Simulation summary

[PBEsol] Pd4Ag3, (101) film, about 8 Å thick ({771} on the underlying cubic axes), with Au for the outermost Ag: mean distance to the nearest neighbour = 2.695 Å, height between the outermost atoms = 7.487 Å, distance from a replaced site to the nearest atom of the rest of the film = 2.736 Å